Simulation summary

Calculations on a nanosheet of WMoSSe₃ (Pmn2₁) (1-layer slab) with r2SCAN+D3(BJ) yield a cleavage energy of 0.5 J/m².
Calculations on a sheet of SnO2 (P63mc) (1 layer) with LDA yield a cleavage energy of 0.2 J/m².